Simulation summary

Q: What does LDA give for Cl substituting for S in 2H-WS2 (P63/mmc) (under +2% of biaxial strain in the (0001) plane, 1 in 16) (remark: doubtful: it includes the strain energy of another functional's geometry)?
A: The energy of substitution is 1.42 eV.

Task: estimate the LDA result for O-site F (F(O)) (next to 2 Ge and 1 Si) in orthorhombic ordered Ge₀.₅Si₀.₅O₂ (Cmmm) (1 in 16) (remark: doubtful: it includes the strain energy of another functional's geometry).
Answer: energy of substitution 2.23 eV

Q: What does PET-OMat-S (machine-learned potential) give for Cl substituting for Te in NiAs-type ZrTe (P63/mmc) (1 in 18)?
A: The energy of substitution is 0.26 eV.

Task: estimate the PBE result for O-site F (F(O)) (site 2 of 2) in rhombohedral SbNiO₃ (R3) (1 in 24).
Answer: energy of substitution -0.44 eV

Task: estimate the SevenNet-l3i5 (machine-learned potential) result for Sb substituting for Mo in TaMoS2Te2 (P-6m2) (1 in 4) (remark: doubtful: it includes the strain energy of another functional's geometry).
Answer: energy of substitution 2.49 eV

Task: estimate the PET-OMat-S (machine-learned potential) result for S-site Cl (Cl(S)) in molybdenite (MoS₂) (P6₃/mmc) (under +1.5% of biaxial strain in the (0001) plane, 1 in 16) (remark: doubtful: it includes the strain energy of another functional's geometry).
Answer: energy of substitution 0.41 eV

Task: estimate the SevenNet-0 (machine-learned potential) result for O-site N (N(O)) (next to 2 Si and 1 Zn) in monoclinic ZnSiO₃ (C2/m) (1 in 18).
Answer: energy of substitution 4.08 eV

Task: estimate the SevenNet-l3i5 (machine-learned potential) result for Si-site P (P(Si)) in rhombohedral ordered TiPtGe₀.₅Si₀.₅ (R3m) (1 in 4).
Answer: energy of substitution 0.22 eV

Task: estimate the LDA result for Al substituting for Sn in MoSn3S8 (R-3m) (1 in 6).
Answer: energy of substitution -1.54 eV

Q: What does revTPSS give for a substitutional Si impurity (Si(Al)) in Al (1 in 27) (remark: doubtful: it includes the strain energy of another functional's geometry)?
A: The energy of substitution is 0.34 eV.

Q: What does PBE give for Cl-site I (I(Cl)) in a sheet of ZrNCl (1 in 8) (remark: doubtful: it includes the strain energy of another functional's geometry)?
A: The energy of substitution is 1.01 eV.

Q: What does vdW-DF-cx give for Cl substituting for S in TaMoS2Se2 (P-6m2) (1 in 8) (remark: doubtful: it includes the strain energy of another functional's geometry)?
A: The energy of substitution is -0.59 eV.

Q: What does PBE give for Sb substituting for W (site 2 of 2) in NbW2MoSe8 (Pmm2) (1 in 4) (remark: doubtful: it includes the strain energy of another functional's geometry)?
A: The energy of substitution is 3.35 eV.

Q: What does PBEsol give for P substituting for C in Ti3C2Si (P63/mmc) (1 in 16)?
A: The energy of substitution is 1.21 eV.

Q: What does rVV10 give for Zr-site Ga (Ga(Zr)) (next to 3 S and 3 Se) in triclinic ZrSSe (P1) (1 in 12)?
A: The energy of substitution is 3.99 eV.

Q: What does r²SCAN give for Ga-site Si (Si(Ga)) (site 2 of 2) in rhombohedral ordered In₀.₅GaAl₀.₅O₃ (R3) (1 in 8) (remark: doubtful: it includes the strain energy of another functional's geometry)?
A: The energy of substitution is -0.07 eV.

Task: estimate the PBEsol result for Fe substituting for Pt in Cs2PtI6 (Fm-3m) (1 in 4).
Answer: energy of substitution 0.87 eV

Task: estimate the rev-vdW-DF2 result for W-site Nb (Nb(W)) (next to 6 S) in hexagonal WSSe (P6̄m2) (1 in 8).
Answer: energy of substitution -0.94 eV

Q: What does SevenNet-l3i5+D3(BJ) (machine-learned potential) give for In substituting for Si (site 2 of 3) in Ge3Si3N8 (Pm) (1 in 6)?
A: The energy of substitution is 5.26 eV.

Task: estimate the MACE-MPA-0 (machine-learned potential) result for C-site B (B(C)) in rock salt NbC (1 in 16).
Answer: energy of substitution -0.18 eV

Q: What does PBE give for As-site Si (Si(As)) in orthorhombic ordered NbAs₀.₂₅P₀.₇₅ (Pmm2) (1 in 4)?
A: The energy of substitution is 0.84 eV.

Task: estimate the LDA result for Se-site Sb (Sb(Se)) (site 1 of 2) in monoclinic ordered GeS₀.₂₅Se₀.₅Te₀.₂₅ (Pm) (1 in 8) (remark: doubtful: it includes the strain energy of another functional's geometry).
Answer: energy of substitution 1.37 eV

Task: estimate the PBEsol result for Li-site Pb (Pb(Li)) (6-fold site) in alpha-Li₃N (1 in 24).
Answer: energy of substitution 2.15 eV

Task: estimate the LDA result for In-site Sn (Sn(In)) in rhombohedral ordered In₀.₅Ga₀.₅AlO₃ (R3) (1 in 4) (remark: doubtful: it includes the strain energy of another functional's geometry).
Answer: energy of substitution 1.77 eV

Q: What does PET-OMat-S (machine-learned potential) give for In substituting for Sn in SnSiO4 (P-421m) (1 in 4)?
A: The energy of substitution is 1.74 eV.

Task: estimate the r²SCAN result for Ta-site Ti (Ti(Ta)) in tetragonal Ta-W-Mo compound TaWMo (I4mm) (1 in 9).
Answer: energy of substitution 0.06 eV

Q: What does PBE+D3 give for Al-site In (In(Al)) in hexagonal Al-Zn compound AlZn (P6̄m2) (1 in 18) (remark: doubtful: it includes the strain energy of another functional's geometry)?
A: The energy of substitution is 0.64 eV.

Task: estimate the r²SCAN result for As-site P (P(As)) in tetragonal ordered NiZnSb₀.₅As₀.₅ (P4mm) (1 in 4) (remark: doubtful: it includes the strain energy of another functional's geometry).
Answer: energy of substitution -0.30 eV

Task: estimate the PBE result for Br-site Se (Se(Br)) (site 2 of 2) in trigonal Li₃Cl₂Br (P3m1) (1 in 8).
Answer: energy of substitution 2.85 eV

Task: estimate the PBE result for Si-site Al (Al(Si)) (next to 1 Ge and 3 Si) in rhombohedral ordered Si₀.₅Ge₀.₅ (R3m) (under +0.5% of biaxial strain in the (0001) plane ({111} on the underlying cubic axes), 1 in 16) (remark: doubtful: it includes the strain energy of another functional's geometry).
Answer: energy of substitution 0.50 eV

Q: What does MACE-MPA-0 (machine-learned potential) give for V substituting for Ti in AlB2-type TiB2 (P6/mmm) (1 in 8)?
A: The energy of substitution is 0.91 eV.

Q: What does PBE give for Si-site Al (Al(Si)) in trigonal ordered Sn₀.₁₂₅Ge₀.₇₅Si₀.₁₂₅ (P3m1) (1 in 4)?
A: The energy of substitution is -0.02 eV.